According to r²SCAN+rVV10, Tl2Bi2USe6 (C2/m) has a magnetization M of 0.00 μ_B/atom.

At the r²SCAN+U shifted to the HSE06 gap level, TlBaVF6 (#156) shows a photon energy hν at the 1 per micron onset of direct absorption of 5.50 eV, a calculated absorption onset energy minus bandgap of 1.88 eV, a photon energy hν at the 10 per micron onset of direct absorption of 7.37 eV, a direct absorption coefficient at 589 nm of 0.00 per μm and a η_max of an ideal 0.5 μm thick solar cell (direct transitions only) of 0.1 %.

At the r²SCAN level, Ag8TiS6 (Pmn21) shows an electron DOS mass mde of 0.35 m_0, an effective conduction band density of states (300 K) of 5.1e+18 cm^-3, an energy separation between the two lowest conduction bands of 0.41 eV, an effective mass of holes of 2.3 m_0, a valence band DOS mass of 6.3 m_0 and a valence band effective density of states Nv at 300 K of 3.9e+20 cm^-3.

According to r²SCAN, ScCu8 (I4/mmm) has an unscreened Drude plasma energy of 5.23 eV, a smallest principal value of unscreened ħω_p of 4.76 eV, an energy of the lowest-lying plasmon of 11.59 eV, a plasmonic figure of merit −ε′/ε″ at 633 nm of 0.89, an αs (opaque sample) of 31 % and a daylight transmittance of a 10 nm film of 38 %.

According to r²SCAN+U, Ce5Hf2O12 (#12) has a per-atom electron population of the occupied Ce(5d) states of 1.2, a centroid of the occupied Ce 5d PDOS (EF = 0) of -4.48 eV, a per-atom electron population of the occupied Ce(4f) states of 1.1, a centroid of the occupied Ce 4f PDOS (EF = 0) of -0.75 eV, a per-atom electron population of the occupied Hf(5d) states of 1.7 and a centroid of the occupied Hf 5d PDOS (EF = 0) of -5.37 eV.

According to r²SCAN, Na4Ga3Ge3O12Br (#218) has an average volume per atom of 16.8 Å^3/atom.

At the r²SCAN level, MgGa2F6 (#15) shows an electron DOS mass mde of 0.75 m_0, an effective conduction band density of states (300 K) of 1.6e+19 cm^-3, an energy separation between the two lowest conduction bands of 1.13 eV, an effective mass of holes of 1.8 m_0, a valence band DOS mass of 3.7 m_0 and a valence band effective density of states Nv at 300 K of 1.8e+20 cm^-3.

At the r²SCAN+U level, Sr3NiRu2O9 (#164) shows a magnetization M of 0.00 μ_B/atom.